Computed values

Task: estimate the rev-vdW-DF2 result for Hf(HN(CH3)2)(N(CH3)2)2CpN adsorbed on Hf/N-terminated HfN(100) (remark: the program warned about an electronic state).
Answer: shortest bond from adsorbate Hf to surface N 2.22 Å, shortest bond from adsorbate Hf to surface Hf 3.05 Å, shortest bond from adsorbate N to surface Hf 1.99 Å, shortest bond from adsorbate C to surface Hf 2.71 Å, longest Hf-N bond length within the adsorbate 2.51 Å and C-N bond length within the adsorbate 1.47 Å